Computed values

BeO (Pnma), compare: structure by PBEsol against the same structure relaxed again => E − E_ref (PBEsol, ref: lower-energy structure in the trial report) 52 meV atom⁻¹